According to r2SCAN meta-GGA, Rh2Be (I4/mmm) has a phonon-limited resistivity at 300 K along the best direction in r2SCAN of 13.50 μΩ cm, a ratio of the highest to the lowest resistivity by direction in r2SCAN of 2.03, a phonon-limited resistivity at 77 K by Ziman's formula in r2SCAN of 2.27 μΩ cm, a rise of the phonon-limited resistivity with temperature at 300 K in r2SCAN of 0.371 % per K, a Drude lifetime of the electrons at 300 K in r2SCAN of 6.5 fs and a plasma energy in r2SCAN of 6.82 eV. At the r2SCAN meta-GGA level, LaNiAl4 (Cmcm) shows a phonon-limited resistivity at 300 K along the best direction in r2SCAN of 15.79 μΩ cm, a ratio of the highest to the lowest resistivity by direction in r2SCAN of 2.62, a phonon-limited resistivity at 77 K by Ziman's formula of 3.42 μΩ cm, a rise of the phonon-limited resistivity with temperature at 300 K in r2SCAN of 0.373 % per K, a Drude lifetime of the electrons at 300 K in r2SCAN of 12.1 fs and a plasma energy in r2SCAN of 4.06 eV. According to r2SCAN meta-GGA, ordered Ba0.5Sr0.5Cu (P-6m2) has a phonon-limited resistivity at 300 K along the best direction in r2SCAN of 28.25 μΩ cm, a ratio of the highest to the lowest resistivity by direction in r2SCAN of 1.08, a phonon-limited resistivity at 77 K by Ziman's formula in r2SCAN of 6.03 μΩ cm, a rise of the phonon-limited resistivity with temperature at 300 K in r2SCAN of 0.344 % per K, a Drude lifetime of the electrons at 300 K in r2SCAN of 19.5 fs and a plasma energy in r2SCAN of 2.94 eV. According to r2SCAN meta-GGA, Sc3AlCl3 (Pm-3m) has a phonon-limited resistivity at 300 K along the best direction in r2SCAN of 28.50 μΩ cm, a ratio of the highest to the lowest resistivity by direction in r2SCAN of 1, a phonon-limited resistivity at 77 K by Ziman's formula in r2SCAN of 3.33 μΩ cm, a rise of the phonon-limited resistivity with temperature at 300 K in r2SCAN of 0.38 % per K, a Drude lifetime of the electrons at 300 K in r2SCAN of 21.9 fs and a plasma energy in r2SCAN of 2.80 eV. According to r2SCAN meta-GGA, Zr2S (P63/mmc) has a phonon-limited resistivity at 300 K along the best direction in r2SCAN of 39.59 μΩ cm, a ratio of the highest to the lowest resistivity by direction in r2SCAN of 1.52, a phonon-limited resistivity at 77 K by Ziman's formula in r2SCAN of 7.13 μΩ cm, a rise of the phonon-limited resistivity with temperature at 300 K in r2SCAN of 0.37 % per K, a Drude lifetime of the electrons at 300 K in r2SCAN of 12.9 fs and a plasma energy in r2SCAN of 2.72 eV. At the r2SCAN meta-GGA level, Zr2CN (P4/mmm) shows a phonon-limited resistivity at 300 K along the best direction in r2SCAN of 12.82 μΩ cm, a ratio of the highest to the lowest resistivity by direction in r2SCAN of 1.19, a phonon-limited resistivity at 77 K by Ziman's formula in r2SCAN of 1.02 μΩ cm, a rise of the phonon-limited resistivity with temperature at 300 K of 0.47 % per K, a Drude lifetime of the electrons at 300 K in r2SCAN of 8.9 fs and a plasma energy in r2SCAN of 6.18 eV. At the r2SCAN meta-GGA level, SrIrGe3 (I4mm) shows a phonon-limited resistivity at 300 K along the best direction in r2SCAN of 21.67 μΩ cm, a ratio of the highest to the lowest resistivity by direction in r2SCAN of 1.53, a phonon-limited resistivity at 77 K by Ziman's formula of 4.90 μΩ cm, a rise of the phonon-limited resistivity with temperature at 300 K in r2SCAN of 0.355 % per K, a Drude lifetime of the electrons at 300 K in r2SCAN of 10.3 fs and a plasma energy in r2SCAN of 4.10 eV. At the r2SCAN meta-GGA level, Ti2GaC MAX phase shows a phonon-limited resistivity at 300 K along the best direction in r2SCAN of 10.79 μΩ cm, a ratio of the highest to the lowest resistivity by direction in r2SCAN of 4.92, a phonon-limited resistivity at 77 K by Ziman's formula in r2SCAN of 1.55 μΩ cm, a rise of the phonon-limited resistivity with temperature at 300 K in r2SCAN of 0.419 % per K, a Drude lifetime of the electrons at 300 K in r2SCAN of 22.3 fs and a plasma energy in r2SCAN of 3.87 eV. At the r2SCAN meta-GGA level, MgCu2CdSb2 (P-4m2) shows a phonon-limited resistivity at 300 K along the best direction in r2SCAN of 19.67 μΩ cm, a ratio of the highest to the lowest resistivity by direction in r2SCAN of 1.08, a phonon-limited resistivity at 77 K by Ziman's formula in r2SCAN of 3.85 μΩ cm, a rise of the phonon-limited resistivity with temperature at 300 K in r2SCAN of 0.351 % per K, a Drude lifetime of the electrons at 300 K in r2SCAN of 20.2 fs and a plasma energy in r2SCAN of 3.42 eV. At the r2SCAN meta-GGA level, ordered Hf0.5Ti0.5C (R-3m) shows a phonon-limited resistivity at 300 K along the best direction in r2SCAN of 13.00 μΩ cm, a ratio of the highest to the lowest resistivity by direction in r2SCAN of 1.1, a phonon-limited resistivity at 77 K by Ziman's formula in r2SCAN of 0.78 μΩ cm, a rise of the phonon-limited resistivity with temperature at 300 K in r2SCAN of 0.52 % per K, a Drude lifetime of the electrons at 300 K of 25.0 fs and a plasma energy in r2SCAN of 3.76 eV. According to r2SCAN meta-GGA, MgPt7 (Fm-3m) has a phonon-limited resistivity at 300 K along the best direction in r2SCAN of 11.42 μΩ cm. According to r2SCAN meta-GGA, ScNbB4 (Immm) has a phonon-limited resistivity at 300 K along the best direction in r2SCAN of 7.70 μΩ cm, a ratio of the highest to the lowest resistivity by direction in r2SCAN of 1.09, a phonon-limited resistivity at 77 K by Ziman's formula in r2SCAN of 0.41 μΩ cm, a rise of the phonon-limited resistivity with temperature at 300 K of 0.511 % per K, a Drude lifetime of the electrons at 300 K in r2SCAN of 33.9 fs and a plasma energy in r2SCAN of 4.24 eV. At the r2SCAN meta-GGA level, SrNiAsH2 (P-6m2) shows a phonon-limited resistivity at 300 K along the best direction in r2SCAN of 19.52 μΩ cm, a ratio of the highest to the lowest resistivity by direction in r2SCAN of 1.26, a phonon-limited resistivity at 77 K by Ziman's formula in r2SCAN of 3.11 μΩ cm, a rise of the phonon-limited resistivity with temperature at 300 K of 0.41 % per K, a Drude lifetime of the electrons at 300 K in r2SCAN of 13.2 fs and a plasma energy in r2SCAN of 4.20 eV. According to r2SCAN meta-GGA, ScRuTe (F-43m) has a phonon-limited resistivity at 300 K along the best direction in r2SCAN of 40.92 μΩ cm, a ratio of the highest to the lowest resistivity by direction in r2SCAN of 1, a phonon-limited resistivity at 77 K by Ziman's formula in r2SCAN of 6.69 μΩ cm, a rise of the phonon-limited resistivity with temperature at 300 K in r2SCAN of 0.36 % per K, a Drude lifetime of the electrons at 300 K in r2SCAN of 7.3 fs and a plasma energy in r2SCAN of 4.04 eV. At the r2SCAN meta-GGA level, SrPdSi3 (I4mm) shows a phonon-limited resistivity at 300 K along the best direction in r2SCAN of 18.73 μΩ cm, a ratio of the highest to the lowest resistivity by direction in r2SCAN of 2.03, a phonon-limited resistivity at 77 K by Ziman's formula of 2.89 μΩ cm, a rise of the phonon-limited resistivity with temperature at 300 K in r2SCAN of 0.38 % per K, a Drude lifetime of the electrons at 300 K in r2SCAN of 7.9 fs and a plasma energy in r2SCAN of 5.26 eV. According to r2SCAN meta-GGA, NaCl-type thorium monoarsenide has a phonon-limited resistivity at 300 K along the best direction in r2SCAN of 17.45 μΩ cm, a ratio of the highest to the lowest resistivity by direction in r2SCAN of 1, a phonon-limited resistivity at 77 K by Ziman's formula in r2SCAN of 3.33 μΩ cm, a rise of the phonon-limited resistivity with temperature at 300 K in r2SCAN of 0.35 % per K, a Drude lifetime of the electrons at 300 K of 9.7 fs and a plasma energy in r2SCAN of 5.37 eV. According to r2SCAN meta-GGA, D019 ZrNi3 (P6_3/mmc) has a phonon-limited resistivity at 300 K along the best direction in r2SCAN of 16.06 μΩ cm, a ratio of the highest to the lowest resistivity by direction in r2SCAN of 1.64, a phonon-limited resistivity at 77 K by Ziman's formula in r2SCAN of 2.74 μΩ cm, a rise of the phonon-limited resistivity with temperature at 300 K in r2SCAN of 0.375 % per K, a Drude lifetime of the electrons at 300 K of 39.2 fs and a plasma energy in r2SCAN of 2.40 eV. According to r2SCAN meta-GGA, Sc2NCl2 (P-3m1) has a phonon-limited resistivity at 300 K along the best direction in r2SCAN of 26.98 μΩ cm, a ratio of the highest to the lowest resistivity by direction in r2SCAN of 80.78, a phonon-limited resistivity at 77 K by Ziman's formula in r2SCAN of 2.62 μΩ cm, a rise of the phonon-limited resistivity with temperature at 300 K in r2SCAN of 0.44 % per K, a Drude lifetime of the electrons at 300 K in r2SCAN of 11.2 fs and a plasma energy in r2SCAN of 3.29 eV. At the r2SCAN meta-GGA level, Li2RhSi (F-43m) shows a phonon-limited resistivity at 300 K along the best direction in r2SCAN of 10.93 μΩ cm, a ratio of the highest to the lowest resistivity by direction in r2SCAN of 1, a phonon-limited resistivity at 77 K by Ziman's formula in r2SCAN of 1.56 μΩ cm, a rise of the phonon-limited resistivity with temperature at 300 K in r2SCAN of 0.38 % per K, a Drude lifetime of the electrons at 300 K in r2SCAN of 8.6 fs and a plasma energy in r2SCAN of 7.22 eV. According to r2SCAN meta-GGA, V2ZnC (R-3m) has a phonon-limited resistivity at 300 K along the best direction in r2SCAN of 32.37 μΩ cm, a ratio of the highest to the lowest resistivity by direction in r2SCAN of 1.36, a phonon-limited resistivity at 77 K by Ziman's formula in r2SCAN of 3.61 μΩ cm, a rise of the phonon-limited resistivity with temperature at 300 K of 0.42 % per K, a Drude lifetime of the electrons at 300 K in r2SCAN of 14.6 fs and a plasma energy in r2SCAN of 2.92 eV.